rev-vdW-DF2 run on Co(CH3N(CH3)CH2CHN(CH3)CH3)Cl2 on Si-terminated CoSi2(111) (remark: a bond is so stretched that an adsorbate may be little more than its pieces; some starts fell apart, so it may be short-lived) finished: shortest adsorbate-to-substrate Co–Si bond distance = 2.44 Å, shortest bond from adsorbate Co to surface Co = 2.66 Å, shortest adsorbate-to-substrate C–Si bond distance = 1.95 Å, shortest adsorbate-to-substrate N–Si bond distance = 2.09 Å, shortest adsorbate-to-substrate Cl–Si bond distance = 2.21 Å, maximum C-N bond length within the adsorbate = 1.53 Å